When non-crystalline As50Te39Se11 is calculated with r2SCAN (remark: a learned potential made the glass), the static dielectric constant ε0 is 17.3.
When non-crystalline 78Ta2O5–22Bi2O3 (mol%) is calculated with r2SCAN with HSE06's shift (remark: a learned potential made the glass), the calculated Tauc gap is 4.34 eV and the refractive index at 633 nm is 2.168.
We ran r2SCAN+rVV10 on non-crystalline As9S50Se41 (remark: a learned potential made the glass) and found that its material density is 3.120 g/cc, its tensile modulus is 9.91 GPa, its average coordination number is 2.09, its average bond length is 2.235 angstrom and its formation energy is 0.0780 eV/atom.
When a-Co69Nb17Si14 is calculated with r2SCAN (remark: a learned potential made the glass), the material density is 8.326 g/cc, the average coordination number is 12.3, the average bond length is 2.581 angstrom and the formation energy is -0.0796 eV/atom.
When non-crystalline 77.7SiO2–16BaO–6.4La2O3 (mol%) is calculated with r2SCAN (remark: a learned potential made the glass), the static dielectric constant ε0 is 7.62.
We ran r2SCAN with HSE06's shift on non-crystalline 53.6ZnO–30.9GeO2–12.4WO3–3.1Al2O3 (mol%) (remark: a learned potential made the glass) and found that its calculated Tauc gap is 3.85 eV and its refractive index at 633 nm is 1.896.
We ran r2SCAN+rVV10 on non-crystalline H40C35Si25 (2.067 g/cc) (remark: a learned potential made the glass) and found that its tensile modulus is 126 GPa, its average bond length is 1.879 angstrom, its formation energy is -0.0436 eV/atom and its hydrostatic pressure is -0.28 GPa.
We ran r2SCAN+rVV10 on non-crystalline SiO0.528N0.981 (remark: a learned potential made the glass) and found that its material density is 2.853 g/cc, its tensile modulus is 193 GPa, its mean coordination of the cations is 4.03, its average bond length is 1.711 angstrom and its formation energy is -1.63 eV/atom.